crystal & case & method & remark & shortest Mo-Mo bond distance [angstrom] & longest Mo–Mo bond length [angstrom] & shortest Mo–F bond length to the adsorbate [angstrom] & d_max(Mo–F) to the adsorbate [angstrom] \\
\hline
bare (110)-oriented molybdenum surface & surface Mo atom (bonded to 10 Mo, and to 2 F of the adsorbate; level with the adsorbate-free surface's top heavy atom; one of 2 alike) beside the adsorbed product of the step WF4* → WF3* + F* (earlier: WF6 dissociates at its bond to F, then the fragment gives F to the face), surface coverage 0.89 nm⁻² & r2SCAN+rVV10 & the product may have lower forms & 2.64 & 3.18 & 2.12 & 2.31 \\